Calculations on a freestanding sheet of monoclinic TaHfSSe3 in Pm, no. 6 (N = 2 layers) with DFT (LDA) (remark: doubtful) yield a work function of 5.24 eV. With DFT-r2SCAN, we obtain for orthorhombic Pb4SrSe5 in Immm, no. 71 a formation energy of -1.02 eV per atom. Calculations on a (100)-oriented surface of tetragonal InPd7Sb2 in I4/mmm, no. 139 (film thickness 4.0 Å) with DFT-HSE06 yield a calculated band gap of 0.00 eV. With DFT-HSE06, we obtain for the (010) surface of Cs2K2OsO4 in C2/m (9.6 Å film) a net magnetic moment of 0.22 μB per atom. Calculations on orthorhombic Ga2CoZr in Cmcm, no. 63 with DFT-PBEsol yield a density of states within about 0.4 eV of the Fermi level of 0.593 states/eV per atom. Calculations on a (110)-oriented surface of tetragonal GaBa5 in P4/mmm, no. 123 (film thickness 11.7 Å) with rVV10 yield a work function of 2.65 eV. With DFT (LDA), we obtain for In on the Au site (In_Au) in monoclinic Au2MgSrGe2 in C2/m, no. 12 (sublattice concentration 1/8) a density of states within about 0.4 eV of the Fermi level of 0.380 states/eV per atom. Calculations on As substituting for Sn in Cu2HgSnS4 in I-42m (1 in 4) with DFT-HSE06 (remark: doubtful: a missing or small moment may come from starting with too little spin, or none) yield a calculated gap between filled and empty levels of 0.000 eV. Calculations on a neutral P vacancy defect (v_P) in rhombohedral Y2PTe in R-3m, no. 166 (28-site supercell, all Δμ = 0 relative to the elemental phases) with PET-MAD-S 1.6 (machine-learned potential) yield a formation energy of 4.08 eV. With DFT-HSE06, we obtain for a (10-10)-oriented surface of hexagonal Ga3PtNb2 in P6_3/mmc, no. 194 (film thickness 13.4 Å) a work function of 4.08 eV. With DFT-r2SCAN, we obtain for orthorhombic Rb2GeClBr3 in Immm, no. 71 a mean electron effective mass of 0.18 electron masses. With DFT-HSE06, we obtain for a neutral O vacancy defect (v_O) (next to 1 Nb) in tetragonal NbSr2O4 in I4/mmm, no. 139 (supercell of 35 atoms) a density of states within about 0.4 eV of the Fermi level of 0.229 states/eV per atom. With vdW-DF2, we obtain for I substituting for Se (next to 3 Sn) in a sheet of Sn3TeSe8 (1 in 24) a work function of 5.76 eV. Calculations on neutral W on the Ta site (W_Ta) (next to 12 Co, 3 Ta and 1 W) in trigonal Co8WNbTa2 in P3m1, no. 156 (supercell of 36 atoms) with PBEsol+DMFT yield a largest lasting moment of a d shell in the paramagnet of 0.409 μB and a largest instantaneous moment of a d shell of 1.747 μB. With WC, we obtain for the (010) surface of Ca5LaN4 in C2/m (7.2 Å film) a density of states within about 0.2 eV of the Fermi level of 0.303 states/eV per atom. With PBEsol+DMFT, we obtain for neutral Pt on the Zr site (Pt_Zr) in tetragonal Pt2MnZr in P4/mmm, no. 123 (supercell of 32 atoms) a largest lasting moment of a d shell in the paramagnet of 3.529 μB and a largest instantaneous moment of a d shell of 3.688 μB. Calculations on a freestanding sheet of ZrCu2S3 with DFT-HSE06 yield a calculated widest gap near the Fermi level of 1.522 eV and a calculated gap between filled and empty levels of 1.522 eV. Calculations on cubic TiZrHf6N2 in Fm-3m, no. 225 with SevenNet-0 (machine-learned potential) yield a transverse speed of sound in a polycrystal of 2.015 km/s and an elastic Debye temperature of 256.1 K. With PBEsol+SOC, we obtain for trigonal NiCo7Ru4 in P3m1, no. 156 a density of states within about 0.4 eV of the Fermi level of 1.205 states/eV per atom, a largest spin moment on one atom of 1.703 μB and a largest orbital moment on one atom, in size of 0.086 μB. Calculations on a neutral H interstitial in MgCdZn8Te10 in P1 (40-atom cell, from the pure elements) with DFT-HSE06 (remark: doubtful: it includes the strain energy of another functional's geometry) yield a formation energy of 2.34 eV. Calculations on cubic PtCeBa2O6 in Fm-3m, no. 225 with PBEsol+SOC yield a calculated widest gap near the Fermi level of 1.171 eV and a calculated gap between filled and empty levels of 1.171 eV. With HSE12s, we obtain for a (11-20)-oriented surface of trigonal Al2In2NP3 in P3m1, no. 156 (film thickness 9.6 Å) a calculated band gap of 1.54 eV. Calculations on a (001)-oriented surface of monoclinic PdFeSb4 in P2_1/c, no. 14 (film thickness 12.8 Å) with DFT-r2SCAN yield a work function of 4.22 eV. With r²SCAN+D3(BJ), we obtain for a sheet of LaTlI in P-3m1 (2 layers) a mean distance to the nearest neighbour of 3.155 Å, a height between the outermost atoms of 19.80 Å and a mean spacing of the layers of 11.52 Å. Calculations on a (001)-oriented surface of tetragonal Sn2Ca4N in I4_1/amd, no. 141 (film thickness 21.5 Å) with DFT-HSE06 yield a work function of 3.80 eV. Calculations on Cl on the Te site (Cl_Te) (next to 4 Hg) in trigonal ordered Hg0.5Zn0.5Te in P3m1, no. 156 (sublattice concentration 1/16) with DFT-r2SCAN yield a lattice constant a of 4.471 Å, a lattice constant c of 14.90 Å, a mean distance from the doped site to its 4 nearest neighbours of 2.990 Å and a change in volume per atom of 0.801 %. Calculations on Zn substituting for Ni (5-fold site) in UNi2As2 in Cmme (1 in 12) with DFT-PBEsol yield a lattice constant a of 5.883 Å, a lattice constant b of 5.870 Å, a lattice constant c of 9.059 Å, a mean distance from the doped site to its 5 nearest neighbours of 2.455 Å and a change in volume per atom of 1.419 %. With r²SCAN+D3(BJ), we obtain for a sheet of Ag2RhCl6 in R-3 (1 layer) a cleavage energy of 0.26 J/m². Calculations on a neutral Te vacancy in Fr2ZnTe2 in C2/c (30-atom cell) with HISS yield a calculated widest gap near the Fermi level of 1.888 eV and a calculated gap between filled and empty levels of 1.888 eV. With HISS+SOC, we obtain for a (010)-oriented surface of monoclinic HfCu2Tl2Se4 in C2/m, no. 12 (film thickness 5.8 Å) an electron affinity of 3.35 eV. With DFT-r2SCAN, we obtain for a neutral B interstitial in Hf2ZrAgN in P4/mmm (30-atom cell) a largest shift of a host atom of 0.159 Å. With AM05, we obtain for Ge on the P site (Ge_P) in tetragonal Ga3InP2As2 in P-4m2, no. 115 (sublattice concentration 1/8) (remark: doubtful: it includes the strain energy of another functional's geometry) a substitution energy of 1.28 eV.